Task: estimate the PBEsol result for N diffusion along the Σ5 (001) twist grain boundary in fcc Cu (remark: the same calculation in r2SCAN missed its lab check; may depend on the cell's width).
Answer: activation energy including any defect formation (along [310]) 0.49 eV, activation energy including any defect formation (along [-130]) 0.50 eV, activation energy in the easiest direction minus the bulk's -0.59 eV and activation energy in the easiest direction minus the bulk's, plus the segregation energy -1.26 eV

Q: What does PBEsol give for Cl diffusion along the coincidence interface of W(001) with TiN(001) (periodic interface cell with 8:9 surface cells, 45° between the lattices, TiN strain -0.2% × -0.2%) (remark: the same calculation in r2SCAN missed its lab check; an idealized interface)?
A: The activation energy including any defect formation (along [010]) is 2.77 eV.

Q: What does RPBE give for B diffusion along the Σ13 (31-40)[0001] symmetric tilt grain boundary in hcp Ru (remark: the same calculation in r2SCAN missed its lab check)?
A: The activation energy including any defect formation (along [0001]) is 1.08 eV, the activation energy including any defect formation (along [5-720]) is 2.18 eV, the activation energy in the easiest direction minus the bulk's is -0.59 eV and the activation energy in the easiest direction minus the bulk's, plus the segregation energy is -2.23 eV.

Q: What does r2SCAN give for grain boundary diffusion of P along the Σ3(111)[1-10] symmetric tilt boundary of fcc Rh (remark: this method missed its lab check)?
A: The activation energy including any defect formation (along [1-10]) is 1.81 eV, the activation energy including any defect formation (along [11-2]) is 1.81 eV, the activation energy in the easiest direction minus the bulk's is -0.26 eV and the activation energy in the easiest direction minus the bulk's, plus the segregation energy is -0.33 eV.

Q: What does RPBE give for lattice diffusion of Mg in Ir (remark: the same calculation in r2SCAN missed its lab check)?
A: The activation energy including any defect formation is 3.97 eV.

Task: estimate the RPBE result for interfacial diffusion of Zn at the Mo(110)/β-Si3N4(0001) coincidence interface (periodic interface cell with 15:2 surface cells, 19.5° between the lattices, Si3N4 strain 3.6% × 1.5%) (remark: the same calculation in r2SCAN missed its lab check; an idealized interface).
Answer: activation energy including any defect formation (along [-111]) 3.48 eV, activation energy including any defect formation (along [1-12]) 3.48 eV, activation energy in the easiest direction minus the bulk's -0.44 eV and activation energy in the easiest direction minus the bulk's, plus the segregation energy -1.18 eV

Q: What does RPBE give for C diffusion along the Σ13 (431)[-111] symmetric tilt grain boundary in bcc Mo (remark: the same calculation in r2SCAN missed its lab check)?
A: The activation energy including any defect formation (along [-111]) is 0.65 eV, the activation energy including any defect formation (along [2-57]) is 1.55 eV, the activation energy in the easiest direction minus the bulk's is -0.59 eV and the activation energy in the easiest direction minus the bulk's, plus the segregation energy is -2.17 eV.

Task: estimate the r2SCAN result for Co diffusion along the Cu(111)/O-terminated α-quartz SiO2(0001) coincidence interface (periodic interface cell with 4:1 surface cells, 0° between the lattices, SiO2 strain 2.8% × 2.8%) (remark: this method missed its lab check; an idealized interface; may depend on the cell's width).
Answer: activation energy including any defect formation (along [-101]) 1.01 eV, activation energy in the easiest direction minus the bulk's -0.97 eV and activation energy in the easiest direction minus the bulk's, plus the segregation energy -1.32 eV

Task: estimate the PBEsol result for Si diffusion along the coincidence interface of Ru(0001) with Si-terminated 3C-SiC(111) (periodic interface cell with 4:3 surface cells, 30° between the lattices, SiC strain 1.4% × 1.4%) (remark: the same calculation in r2SCAN missed its lab check; an idealized interface).
Answer: activation energy including any defect formation (along [2-1-10]) 3.15 eV, activation energy including any defect formation (along [01-10]) 3.15 eV, activation energy in the easiest direction minus the bulk's -1.47 eV and activation energy in the easiest direction minus the bulk's, plus the segregation energy -1.87 eV

Task: estimate the r2SCAN result for diffusion of Ga along the Rh(111)–α-Al2O3(0001) coincidence boundary, Al2O3 being Al-terminated (periodic interface cell with 3:1 surface cells, 30° between the lattices, Al2O3 strain -2.2% × -2.2%) (remark: this method missed its lab check; an idealized interface; the cell's two interfaces act on each other across the thin layer).
Answer: activation energy including any defect formation (along [-101]) 2.01 eV, activation energy including any defect formation (along [1-21]) 2.01 eV, activation energy in the easiest direction minus the bulk's -1.36 eV and activation energy in the easiest direction minus the bulk's, plus the segregation energy -1.70 eV

Q: What does r2SCAN give for diffusion of O atoms along the Σ5 (310) symmetric tilt grain boundary ([001] tilt axis) in bcc Nb (remark: this method missed its lab check)?
A: The activation energy including any defect formation (along [001]) is 0.48 eV, the activation energy including any defect formation (along [1-30]) is 0.48 eV, the activation energy in the easiest direction minus the bulk's is -0.63 eV and the activation energy in the easiest direction minus the bulk's, plus the segregation energy is -0.73 eV.

Q: What does r2SCAN give for N diffusion along the coincidence interface of Cu(111) with Ti-terminated TiN(111) (matched at 4:3 surface cells, rotated by 30°, TiN strained by -2.4% and -2.4%) (remark: this method missed its lab check; an idealized interface)?
A: The activation energy including any defect formation (along [-101]) is 0.84 eV, the activation energy including any defect formation (along [1-21]) is 0.84 eV, the activation energy in the easiest direction minus the bulk's is -0.24 eV and the activation energy in the easiest direction minus the bulk's, plus the segregation energy is -3.36 eV.